DFT results

1. V3Br8 [R-3m]: r2SCAN+U+rVV10 magnetization M 0.64 μB per atom